formula  system  method  remark  result
amorphous InGaZnO_x (In/Ga/Zn molar ratio 2/2/1)  Ga atom (bonded to 4 O at 1.81 to 1.87 Å) (the lower in coupling of 2 such), pristine, quenched model 3  HSE06 on r²SCAN geometries  such values missed their lab check; a learned potential made the glass  gallium-71 quadrupolar coupling C_Q -16.8 MHz
InGaZnO₄ in the amorphous state  Ga atom (bonded to 5 O; 2.54 Å from the defect) at interstitial H (charge -1; as a hydroxyl; nearest metals Ga at 2.5 Å, In at 2.6 Å, Zn at 2.8 Å, Zn at 2.9 Å and In at 3.1 Å)  r²SCAN  such values missed their lab check; a learned potential made the glass; it may ionize in a larger cell; metals trap two of the electrons, and in HSE06 such forms are almost never as stable as charge +1  gallium-71 quadrupolar coupling C_Q -18.6 MHz; electric field gradient asymmetry parameter 0.54
non-crystalline Ga-Zn oxide of metal composition Ga:Zn = 1:1  Ga atom (bonded to 4 O at 1.86 to 1.87 Å), pristine, quenched model 2  r²SCAN with semicore states  such values missed their lab check; a learned potential made the glass  gallium-71 quadrupolar coupling C_Q -9.1 MHz
Ga₂O₃ in the amorphous state  Ga atom (bonded to 5 O at 1.88 to 1.99 Å), pristine, quenched model 4  HSE06 on r²SCAN geometries  such values missed their lab check; a learned potential made the glass  gallium-71 quadrupolar coupling C_Q 15.3 MHz
amorphous InGaZnO_x (In/Ga/Zn molar ratio 1/3/2)  Ga atom (bonded to 4 O; 3.80 Å from the defect) at interstitial H (charge -1; as a hydroxyl; nearest metals Ga at 2.4 Å, Zn at 2.6 Å, In at 2.9 Å, Zn at 3.0 Å and Zn at 3.0 Å)  LAK on r²SCAN geometries  such values missed their lab check; a learned potential made the glass; metals trap two of the electrons, and in HSE06 such forms are almost never as stable as charge +1; includes a lasting rearrangement of the glass  gallium-71 quadrupolar coupling C_Q -13.6 MHz
amorphous InGaZnO_x (In/Ga/Zn molar ratio 1/1/2)  Ga atom (bonded to 4 O; 3.26 Å from the defect) at interstitial H (charge -1; as H on metal; nearest metals Zn at 1.8 Å, In at 1.9 Å, Zn at 2.9 Å, Ga at 3.0 Å and Zn at 3.2 Å)  r²SCAN  such values missed their lab check; a learned potential made the glass; usually not the lowest form at this charge  gallium-71 quadrupolar coupling C_Q 11.2 MHz; electric field gradient asymmetry parameter 0.32
amorphous InGaZnO_x (In/Ga/Zn molar ratio 1/3/6)  Ga atom (bonded to 4 O; 3.71 Å from the defect) at an O vacancy holding one H (charge +1; as H on metal; the missing O was bonded to 1 Ga and 3 Zn; nearest metals Ga at 1.7 Å, Zn at 2.1 Å, Zn at 2.4 Å, Zn at 2.8 Å and Zn at 3.3 Å)  r²SCAN  such values missed their lab check; a learned potential made the glass  gallium-71 quadrupolar coupling C_Q 10.3 MHz; electric field gradient asymmetry parameter 0.34
amorphous In-Ga oxide (In:Ga = 1:1)  Ga atom (bonded to 4 O; 3.36 Å from the defect) at an O vacancy (charge +2; the missing O was bonded to 2 In and 1 Ga; nearest metals In at 2.2 Å, In at 2.4 Å, Ga at 2.8 Å, Ga at 3.1 Å and Ga at 3.4 Å)  HSE06 on r²SCAN geometries  such values missed their lab check; a learned potential made the glass; includes a lasting rearrangement of the glass  gallium-71 quadrupolar coupling C_Q 20.7 MHz
amorphous InGaZnO_x (In/Ga/Zn molar ratio 1/2/1)  Ga atom (bonded to 4 O; to 5 O without the defect; 2.13 Å from the defect) at an O vacancy holding one H (charge +1; as H on metal; the missing O was bonded to 1 In, 2 Ga and 1 Zn; nearest metals Ga at 1.8 Å, Ga at 2.1 Å, In at 2.2 Å, Zn at 2.4 Å and Zn at 3.6 Å)  r²SCAN  such values missed their lab check; a learned potential made the glass  gallium-71 quadrupolar coupling C_Q 22.2 MHz; electric field gradient asymmetry parameter 0.83
amorphous In-Ga-Zn oxide (In:Ga:Zn = 1:1:4)  Ga atom (bonded to 4 O; 3.99 Å from the defect) at an O vacancy (charge +2; the missing O was bonded to 4 Zn; nearest metals Zn at 2.0 Å, Zn at 2.1 Å, Zn at 2.2 Å, Zn at 2.8 Å and Zn at 3.3 Å)  LAK on r²SCAN geometries  such values missed their lab check; a learned potential made the glass  gallium-71 quadrupolar coupling C_Q 6.7 MHz
non-crystalline Ga-Zn oxide of metal composition Ga:Zn = 5:1  Ga atom (with a share of the trapped electrons; neighbours O at 1.94, 2.00 and 2.02 Å; nearest metal Zn at 2.40 Å; 3.71 Å from the defect) at interstitial H (charge -1; as a hydroxyl; nearest metals Ga at 2.4 Å, Ga at 2.6 Å, Ga at 2.6 Å, Ga at 2.8 Å and Zn at 2.8 Å)  LAK on r²SCAN geometries  such values missed their lab check; a learned potential made the glass; it may ionize in a larger cell; metals trap two of the electrons, and in HSE06 such forms are almost never as stable as charge +1; includes a lasting rearrangement of the glass  gallium-71 quadrupolar coupling C_Q 38.5 MHz; electric field gradient asymmetry parameter 0.26
amorphous InGaZnO_x (In/Ga/Zn molar ratio 4/2/3)  Ga atom (bonded to 4 O; 2.43 Å from the defect) at interstitial H (charge -1; as a hydroxyl; nearest metals Ga at 2.4 Å, Zn at 2.5 Å, Ga at 2.8 Å, Ga at 2.9 Å and In at 3.0 Å)  r²SCAN  such values missed their lab check; a learned potential made the glass; it may ionize in a larger cell; metals trap two of the electrons, and in HSE06 such forms are almost never as stable as charge +1; includes a lasting rearrangement of the glass  gallium-71 quadrupolar coupling C_Q 8.6 MHz; electric field gradient asymmetry parameter 0.50
amorphous InGaZnO_x (In/Ga/Zn molar ratio 2/1/1)  Ga atom (bonded to 4 O; 2.56 Å from the defect) at interstitial H (charge +1; as a hydroxyl; nearest metals In at 2.4 Å, In at 2.5 Å, Ga at 2.6 Å, In at 2.8 Å and In at 3.0 Å)  HSE06 on r²SCAN geometries  such values missed their lab check; a learned potential made the glass  gallium-71 quadrupolar coupling C_Q -17.9 MHz
amorphous InGaZnO_x (In/Ga/Zn molar ratio 1/4/1)  Ga atom (bonded to 4 O; 3.41 Å from the defect) at an O vacancy (charge 0; the missing O was bonded to 1 In and 2 Ga; nearest metals Ga at 1.3 Å, Ga at 1.7 Å, In at 2.5 Å, Ga at 3.1 Å and Ga at 3.4 Å)  HSE06 on r²SCAN geometries  such values missed their lab check; a learned potential made the glass  gallium-71 quadrupolar coupling C_Q 15.7 MHz
amorphous InGaZnO_x (In/Ga/Zn molar ratio 3/1/2)  Ga atom (bonded to 4 O at 1.80 to 1.89 Å), pristine, quenched model 7  r²SCAN with semicore states  such values missed their lab check; a learned potential made the glass  gallium-71 quadrupolar coupling C_Q 5.5 MHz